DFT results

Formula & System & Functional & Remark & Result \\
\hline
WZ Al$_{0.67}$Sc$_{0.33}$N(0001) between (0001)-oriented cobalt plates with no voltage across them & 8 cation planes thick, ordered alloy with zigzag chains of the rarer cation, hcp Co strained to fit the film, abrupt single-domain model & RPBE on r2SCAN+rVV10 geometries & the same calculation in HSE06 missed its lab check; an electrode reconstructed & electron SBH at the interface on the tail side of the polarization vector 1.27 eV; electron Schottky barrier height with polarization pointing toward the interface 1.36 eV; depth of the valence-band maximum below the electrode Fermi level (P away from the interface) 1.69 eV; hole Schottky barrier height with polarization pointing toward the interface 1.61 eV \\
short-circuited Mo(110)/Hf$_{0.5}$Zr$_{0.5}$O$_2$(001)/Mo(110) capacitor with a polar Pca2_1 film & 8 cation planes thick, ordered alloy, bcc Mo strained to fit the film, single domain, polarization counted from cubic fluorite, with Si in place of all the outermost cations at its top interface, polarized away from the top interface & PBEsol on r2SCAN+rVV10 geometries & the same calculation in HSE06 missed its lab check & electron SBH at the interface on the tail side of the polarization vector 1.44 eV \\
short-circuited Ru(0001)/Hf$_{0.5}$Zr$_{0.5}$O$_2$(111)/Ru(0001) capacitor with a polar Pca2_1 film & 6 cation planes thick, ordered alloy, hcp Ru strained to fit the film, abrupt single-domain model, polarization counted from cubic fluorite, with Hf in place of all the outermost cations at its top interface, polarized toward the top interface & PBEsol on r2SCAN+rVV10 geometries & the same calculation in HSE06 missed its lab check & electron SBH at the interface on the tail side of the polarization vector 1.55 eV; electron Schottky barrier height with polarization pointing toward the interface 1.64 eV; depth of the valence-band maximum below the electrode Fermi level (P away from the interface) 2.46 eV; hole Schottky barrier height with polarization pointing toward the interface 2.37 eV \\
MFM capacitor at V = 0 (film: Pca21 Hf$_{0.5}$Zr$_{0.5}$O$_2$ (001), both electrodes: RuO$_2$ (100) with O termination) & 8 cation planes thick, ordered alloy, rutile RuO2 strained to fit the film, abrupt single-domain model, polarization counted from cubic fluorite, with 1 O added for each outermost cation at its top interface, polarized away from the top interface & r2SCAN+rVV10 & the same calculation in HSE06 missed its lab check; sensitive to spin & electron SBH at the interface on the tail side of the polarization vector 3.94 eV; electron Schottky barrier height with polarization pointing toward the interface 2.09 eV; depth of the valence-band maximum below the electrode Fermi level (P away from the interface) 0.67 eV; hole Schottky barrier height with polarization pointing toward the interface 2.52 eV \\
a shorted capacitor of monoclinic (P21/c) ZrO2 (001) between Ta-ended TaN(111) electrodes & 8 cation planes thick, clamped to the polar phase's lattice, twofold axis a along the polar phase's long axis, rock-salt TaN strained to fit the film, abrupt single-domain model & r2SCAN+rVV10 & the same calculation in HSE06 missed its lab check & two-interface average electron barrier Φ$_e$ 0.35 eV; p-type SBH (average of both contacts) 3.85 eV \\
Al(001) top electrode / P4mm BaTiO$_3$(001) / SrO-terminated SrRuO$_3$(001) bottom electrode stack under short-circuit conditions & 17 cation planes thick, ending in TiO2, cubic perovskite SrRuO3 and fcc Al strained to fit the film, abrupt single-domain model, polarized away from the top interface & RPBE on r2SCAN+rVV10 geometries & the same calculation in HSE06 missed its lab check; an electrode reconstructed; sensitive to spin; carriers spilled into the film in r2SCAN+rVV10, so barriers and fields reflect a pinned band edge, not the interface & electron SBH at the interface on the tail side of the polarization vector -0.28 eV; electron Schottky barrier height with polarization pointing toward the interface 0.07 eV; depth of the valence-band maximum below the electrode Fermi level (P away from the interface) 2.20 eV; hole Schottky barrier height with polarization pointing toward the interface 1.85 eV \\
WZ Zn$_{0.67}$Mg$_{0.33}$O(0001) between Ti-terminated TiB$_2$(0001) plates with no voltage across them & 8 cation planes thick, ordered alloy with zigzag chains of the rarer cation, AlB2-type TiB2 strained to fit the film, single domain & PBEsol on r2SCAN+rVV10 geometries & the same calculation in HSE06 missed its lab check; the electrode is strained by up to 7.3%; an interface reacted; carriers spilled into the film in r2SCAN+rVV10, so barriers and fields reflect a pinned band edge, not the interface & electron SBH at the interface on the tail side of the polarization vector -1.21 eV; electron Schottky barrier height with polarization pointing toward the interface 0.14 eV; depth of the valence-band maximum below the electrode Fermi level (P away from the interface) 2.80 eV; hole Schottky barrier height with polarization pointing toward the interface 1.45 eV \\
short-circuited TiN(111)/wz-Al$_{0.67}$Sc$_{0.33}$N(0001)/TiN(111) heterostructure with each electrode terminated by its Ti plane & 8 cation planes thick, ordered alloy with zigzag chains of the rarer cation, rock-salt TiN strained to fit the film, abrupt single-domain model, with W in place of the metal of the electrode's first plane at its top interface, polarized toward the top interface & PBEsol on r2SCAN+rVV10 geometries & the same calculation in HSE06 missed its lab check; the electrode is strained by up to 5.6%; an electrode reconstructed & electron SBH at the interface on the tail side of the polarization vector 0.52 eV; electron Schottky barrier height with polarization pointing toward the interface 1.18 eV; depth of the valence-band maximum below the electrode Fermi level (P away from the interface) 2.35 eV; hole Schottky barrier height with polarization pointing toward the interface 1.69 eV \\
shorted capacitor of monoclinic (P21/c) HfO2 (001) between RuAl(110) electrodes & 8 cation planes thick, clamped to the polar phase's lattice, twofold axis a along the polar phase's long axis, CsCl-type RuAl strained to fit the film, abrupt single-domain model & PBEsol with a finer k-mesh on r2SCAN+rVV10 geometries & the same calculation in HSE06 missed its lab check & two-interface average electron barrier Φ$_e$ 1.29 eV; p-type SBH (average of both contacts) 2.77 eV \\
parallel-plate capacitor of wurtzite-type Al$_{0.86}$B$_{0.14}$N(0001) with both Cu(111) plates grounded & 8 cation planes thick, ordered alloy with zigzag chains of the rarer cation, fcc Cu strained to fit the film, abrupt single-domain model & r2SCAN+rVV10 & the same calculation in HSE06 missed its lab check; the electrode is strained by up to 6.1% & electron SBH at the interface on the tail side of the polarization vector 3.70 eV; electron Schottky barrier height with polarization pointing toward the interface 3.09 eV; depth of the valence-band maximum below the electrode Fermi level (P away from the interface) 1.41 eV; hole Schottky barrier height with polarization pointing toward the interface 2.02 eV \\
short-circuited NiSi$_2$(111)/wz-Al$_{0.86}$B$_{0.14}$N(0001)/NiSi$_2$(111) heterostructure with each electrode terminated by its Si plane & 8 cation planes thick, ordered alloy with zigzag chains of the rarer cation, fluorite-type NiSi2 strained to fit the film, abrupt single-domain model & PBEsol with a finer k-mesh on r2SCAN+rVV10 geometries & the same calculation in HSE06 missed its lab check; the electrode is strained by up to 5.8%; an electrode reconstructed & electron SBH at the interface on the tail side of the polarization vector 1.77 eV; electron Schottky barrier height with polarization pointing toward the interface 2.38 eV; depth of the valence-band maximum below the electrode Fermi level (P away from the interface) 2.73 eV; hole Schottky barrier height with polarization pointing toward the interface 2.12 eV \\
short-circuited RuAl(110)/Hf$_{0.5}$Zr$_{0.5}$O$_2$(001)/RuAl(110) capacitor with a ferroelectric Pca2_1 film & 8 cation planes thick, ordered alloy, CsCl-type RuAl strained to fit the film, abrupt single-domain model, polarization counted from cubic fluorite, with 1/2 O removed for each outermost cation at its top interface, polarized away from the top interface & LDA on r2SCAN+rVV10 geometries & the same calculation in HSE06 missed its lab check & electron SBH at the interface on the tail side of the polarization vector 1.12 eV; electron Schottky barrier height with polarization pointing toward the interface 1.48 eV; depth of the valence-band maximum below the electrode Fermi level (P away from the interface) 2.89 eV; hole Schottky barrier height with polarization pointing toward the interface 2.53 eV \\
MFM capacitor at V = 0 (film: Pca21 HfO$_2$ (001), both electrodes: TiN (111) with Ti termination) & 8 cation planes thick, rock-salt TiN strained to fit the film, abrupt single-domain model, polarization counted from cubic fluorite, with 1/2 O removed and 1/2 N added for each outermost cation at its top interface, polarized toward the top interface & PBEsol on r2SCAN+rVV10 geometries & the same calculation in HSE06 missed its lab check; a band edge is near the Fermi level in r2SCAN+rVV10, so carriers may spill into the film; electrons in the film probably pin an interface's barrier & electron SBH at the interface on the tail side of the polarization vector 0.85 eV; electron Schottky barrier height with polarization pointing toward the interface 0.27 eV; depth of the valence-band maximum below the electrode Fermi level (P away from the interface) 3.50 eV; hole Schottky barrier height with polarization pointing toward the interface 4.07 eV \\
short-circuited W(110)/ZrO$_2$(001)/W(110) capacitor with a polar Pca2_1 film & 8 cation planes thick, bcc W strained to fit the film, abrupt single-domain model, polarization counted from cubic fluorite, with 1/2 O removed and 1/2 N added for each outermost cation at its top interface, polarized away from the top interface & RPBE on r2SCAN+rVV10 geometries & the same calculation in HSE06 missed its lab check & electron SBH at the interface on the tail side of the polarization vector 1.27 eV; electron Schottky barrier height with polarization pointing toward the interface 1.69 eV; depth of the valence-band maximum below the electrode Fermi level (P away from the interface) 2.68 eV; hole Schottky barrier height with polarization pointing toward the interface 2.26 eV \\
polar o-phase (Pca21) Hf$_{0.5}$Zr$_{0.5}$O$_2$ (111) layer between two grounded Pt (111) contacts & 6 cation planes thick, ordered alloy, fcc Pt strained to fit the film, abrupt single-domain model, polarization counted from cubic fluorite, with Ta in place of all the outermost cations and 1/2 O added for each outermost cation at its top interface, polarized away from the top interface & r2SCAN+rVV10 & the same calculation in HSE06 missed its lab check; an electrode reconstructed & electron SBH at the interface on the tail side of the polarization vector 1.76 eV; electron Schottky barrier height with polarization pointing toward the interface 2.35 eV; depth of the valence-band maximum below the electrode Fermi level (P away from the interface) 2.79 eV; hole Schottky barrier height with polarization pointing toward the interface 2.20 eV \\
short-circuited TiC(111)/wz-Ga$_{0.67}$Sc$_{0.33}$N(0001)/TiC(111) heterostructure with each electrode terminated by its Ti plane & 8 cation planes thick, ordered alloy with zigzag chains of the rarer cation, rock-salt TiC strained to fit the film, single domain & HSE06 band edges on the r2SCAN+rVV10 line-up & this method missed its lab check; the electrode is strained by up to 6.3%; an interface reacted; rough, as the potential in the film isn't linear & electron SBH at the interface on the tail side of the polarization vector 1.54 eV; electron Schottky barrier height with polarization pointing toward the interface 1.00 eV; depth of the valence-band maximum below the electrode Fermi level (P away from the interface) 2.74 eV; hole Schottky barrier height with polarization pointing toward the interface 3.28 eV \\
polar o-phase (Pca21) Hf$_{0.5}$Zr$_{0.5}$O$_2$ (111) layer between two grounded Rh (111) contacts & 6 cation planes thick, ordered alloy, fcc Rh strained to fit the film, abrupt single-domain model, polarization counted from cubic fluorite, with 1/2 O removed and 1/2 F added for each outermost cation at its top interface, polarized toward the top interface & TASK on r2SCAN+rVV10 geometries & the same calculation in HSE06 missed its lab check & electron SBH at the interface on the tail side of the polarization vector 2.42 eV; electron Schottky barrier height with polarization pointing toward the interface 2.38 eV; depth of the valence-band maximum below the electrode Fermi level (P away from the interface) 2.88 eV; hole Schottky barrier height with polarization pointing toward the interface 2.92 eV \\
a shorted capacitor of polar (Pca21) Hf0.5Zr0.5O2 (001) between Ti-ended TiN(111) electrodes & 8 cation planes thick, ordered alloy, rock-salt TiN strained to fit the film, abrupt single-domain model, polarization counted from cubic fluorite, with 1/2 O added and 1/2 H added for each outermost cation at its top interface, polarized toward the top interface & HSE06 band edges on the r2SCAN+rVV10 line-up & this method missed its lab check & electron SBH at the interface on the tail side of the polarization vector 1.38 eV; electron Schottky barrier height with polarization pointing toward the interface 1.44 eV; depth of the valence-band maximum below the electrode Fermi level (P away from the interface) 4.40 eV; hole Schottky barrier height with polarization pointing toward the interface 4.35 eV \\
a shorted capacitor of polar (Pca21) ZrO2 (001) between IrAl(110) electrodes & 8 cation planes thick, CsCl-type IrAl strained to fit the film, abrupt single-domain model, polarization counted from cubic fluorite & LDA on r2SCAN+rVV10 geometries & the same calculation in HSE06 missed its lab check & electron Schottky barrier height with polarization pointing toward the interface 1.88 eV \\
ferroelectric t-PbTiO$_3$(001) (P4mm) between (001)-oriented silver plates with no voltage across them & 16 cation planes thick, ending in TiO2 below and PbO above, fcc Ag strained to fit the film, abrupt single-domain model, polarized toward the top interface & LDA on r2SCAN+rVV10 geometries & the same calculation in HSE06 missed its lab check; the electrode is strained by up to 5.0%; sensitive to the k-mesh; a band edge is near the Fermi level in r2SCAN+rVV10, so carriers may spill into the film & electron SBH at the interface on the tail side of the polarization vector 0.89 eV; electron Schottky barrier height with polarization pointing toward the interface 0.04 eV; depth of the valence-band maximum below the electrode Fermi level (P away from the interface) 0.71 eV; hole Schottky barrier height with polarization pointing toward the interface 1.55 eV \\
WZ AlN(0001) between (0001)-oriented ruthenium plates with no voltage across them & 8 cation planes thick, hcp Ru strained to fit the film, abrupt single-domain model, with 1 N added for each outermost cation at its top interface, polarized away from the top interface & RPBE on r2SCAN+rVV10 geometries & the same calculation in HSE06 missed its lab check & electron SBH at the interface on the tail side of the polarization vector 2.85 eV; electron Schottky barrier height with polarization pointing toward the interface 2.80 eV; depth of the valence-band maximum below the electrode Fermi level (P away from the interface) 1.48 eV; hole Schottky barrier height with polarization pointing toward the interface 1.54 eV \\
a shorted capacitor of polar (Pca21) Hf0.5Zr0.5O2 (001) between Pd(110) electrodes & 8 cation planes thick, ordered alloy, fcc Pd strained to fit the film, abrupt single-domain model, polarization counted from cubic fluorite & PBEsol with a finer k-mesh on r2SCAN+rVV10 geometries & the same calculation in HSE06 missed its lab check; an electrode reconstructed & electron SBH at the interface on the tail side of the polarization vector 2.21 eV; electron Schottky barrier height with polarization pointing toward the interface 2.70 eV; depth of the valence-band maximum below the electrode Fermi level (P away from the interface) 1.83 eV; hole Schottky barrier height with polarization pointing toward the interface 1.33 eV \\
MFM capacitor at V = 0 (film: Pca21 Hf$_{0.5}$Zr$_{0.5}$O$_2$ (001), both electrodes: TaN (111) with Ta termination) & 8 cation planes thick, ordered alloy, rock-salt TaN strained to fit the film, abrupt single-domain model, polarization counted from cubic fluorite, with 1/2 O removed and 1/2 F added for each outermost cation at its top interface, polarized away from the top interface & r2SCAN+rVV10 & the same calculation in HSE06 missed its lab check & electron SBH at the interface on the tail side of the polarization vector 1.21 eV; electron Schottky barrier height with polarization pointing toward the interface 1.77 eV; depth of the valence-band maximum below the electrode Fermi level (P away from the interface) 3.42 eV; hole Schottky barrier height with polarization pointing toward the interface 2.86 eV \\
a shorted capacitor of tetragonal (P4mm) BaTiO3 (001) between Pt(001) electrodes & 17 cation planes thick, ending in TiO2, fcc Pt strained to fit the film, abrupt single-domain model, with Al in place of all the outermost cations at its top interface, polarized toward the top interface, reached by spontaneous reversal from the opposite polarity & r2SCAN+rVV10 & the same calculation in HSE06 missed its lab check; carriers spilled into the film in r2SCAN+rVV10, so barriers and fields reflect a pinned band edge, not the interface & electron SBH at the interface on the tail side of the polarization vector 0.33 eV; electron Schottky barrier height with polarization pointing toward the interface -0.18 eV; depth of the valence-band maximum below the electrode Fermi level (P away from the interface) 1.89 eV; hole Schottky barrier height with polarization pointing toward the interface 2.40 eV \\